First-principles data

* La4GeSi3 (Pmm2), -1.5% equibiaxial strain in (001): r2SCAN largest La–ligand distance in the first coordination shell 3.326 angstrom, strain perpendicular to the (001) plane 0.879 %
* PdIrLa (Imma): r2SCAN largest La–ligand distance in the first coordination shell 3.392 angstrom
* La3AsS3 (P21/m), +0.8% [001] uniaxial strain: HSE06 largest La–ligand distance in the first coordination shell 3.182 angstrom, mean lateral strain ε_lat -0.214 %
* NiLa (Cmcm), -1% equibiaxial strain in (001): r2SCAN largest La–ligand distance in the first coordination shell 3.192 angstrom, strain perpendicular to the (001) plane 1.284 %